Calculated properties

Q: What does r²SCAN give for intermetallic Ca6Au3Zn (P2_1/m, monoclinic)?
A: The states at the Fermi level is 0.62 per eV per atom.

Q: What does r²SCAN give for intermetallic Ti8CoPd3 (P4/mmm, tetragonal)?
A: The log moment slope with log volume is 2.17 and the hydrostatic bulk modulus is 148 GPa.